DFT results

Cs2PbSi in I41cd / r2SCAN / magnetization M: 0.0 μB per atom
Ta2BS2 in P-3m1 / optB86b-vdW / magnetization M: 0.0 μB per atom
Sr4HgSi in I4mm / r2SCAN (remark: the magnetic order is undecided) / magnetization M: 0.1 μB per atom
La2NbCo3Be12 in P6/mmm / r2SCAN / magnetization M: 0.0 μB per atom
CaCu2Au3 in P6/mmm / r2SCAN / magnetization M: 0.0 μB per atom
TeSe2O6 in P21 / r2SCAN+rVV10 / magnetization M: 0.0 μB per atom
Sb2Te3 in P-3m1 / r2SCAN+rVV10 / magnetization M: 0.0 μB per atom
NaBi3Ge2As6O24 in P-3 / HSE06 / magnetization M: 0.0 μB per atom
BaSr2As in R-3m / r2SCAN+rVV10 / magnetization M: 0.2 μB per atom
Tl2Mg3Te4 in Pnma / r2SCAN+rVV10 / magnetization M: 0.0 μB per atom
BaNi2F6 in Pnma / r2SCAN+U / magnetization M: 0.0 μB per atom
Li2Ti5N7 in C2/m / r2SCAN / magnetization M: 0.0 μB per atom